Computed values

β-zinc phosphate [P21/c] by r²SCANh -> magnetic moment 0.00 μB per atom